Li2BaIrCl8 (P-1) by r2SCAN+rVV10 shifted to the HSE06 gap → index of refraction at 589 nm 1.57, α_dir(589 nm) 8.7 per μm
Co₆O₂₅Sr₁₂Zn₂ (No. 12) by r2SCAN+U shifted to the HSE06 gap → index of refraction at 589 nm 1.87
K2CuBr5 (I4mm) by r2SCAN+rVV10 shifted to the HSE06 gap → index of refraction at 589 nm 1.03
InKSe (No. 63) by r2SCAN+rVV10 shifted to the HSE06 gap → index of refraction at 589 nm 2.13
MoO₅S (No. 2) by r2SCAN+U shifted to the HSE06 gap → index of refraction at 589 nm 2.11
Br₆TiV (No. 162) by r2SCAN+U+rVV10 shifted to the HSE06 gap → index of refraction at 589 nm 1.53
NiO₈S₂ (No. 12) by r2SCAN+U+rVV10 shifted to the HSE06 gap → index of refraction at 589 nm 2.50
Co₂Li₅Ni₃O₁₀ (No. 2) by r2SCAN+U shifted to the HSE06 gap → index of refraction at 589 nm 2.22